With PW91, we obtain for TaV [Pm-3m] a formation energy of 0.0 eV per atom.
With r²SCAN+SOC, we obtain for HfTiNbN₃ [I4mm] (remark: doubtful: it includes the strain energy of another functional's geometry) a formation energy of -1.7 eV per atom.